DFT results

[r2SCAN] W2SiGe3 (C2, No. 5): mean W-site bond distance (CN = 10) = 2.701 Å